Within PBEsol, cubic Mn₃B₇O₁₃Br boracite (parallel magnetic moments) is found to have an a of 12.23 angstrom, a crystallographic density Dx of 3.841 g cm⁻³ and an average distance from each atom to its closest neighbor of 1.599 angstrom.
Within r2SCAN, cubic CsCdCl3 (Pm-3m) is found to have a Hill-averaged Poisson ratio of 0.293, a polycrystalline longitudinal sound velocity of 3.846 km/s, a transverse wave speed cT in a polycrystalline solid of 2.081 km/s and a Debye temperature ΘD from the average sound velocity of 224.8 K.
Sn₂Ga₃PdLi₃ (P-62m) was studied in PBEsol, where its cell volume per atom equals 17.5 Å³ per atom.
Sr5S4Se (C2/m) was studied in HSE06, where its calculated band gap Eg equals 3.32 eV.
Within MGGAC, ZrHfMg₂N₄ (P2/m) ((001) in-plane biaxial strain of +2%) is found to have a me* of 0.40 mₑ.
Within r2SCAN, Mg₆Hg₂S₇Se (P3m1) is found to have a crystallographic density Dx of 3.696 g cm⁻³, an average distance from each atom to its closest neighbor of 2.469 angstrom, an a of 4.091 angstrom, a cell length c of 26.36 angstrom and a mean distance d_avg of the 4 nearest atoms from the Mg site of 2.472 angstrom.
Within SevenNet-0 (machine-learned potential), Cu₂HPTe₄ (P1) is found to have a cell volume per atom of 25.0 Å³ per atom.
Within PBEsol, MgB₂S₄ (I4/m) is found to have a Debye temperature ΘD from the average sound velocity of 426.7 K.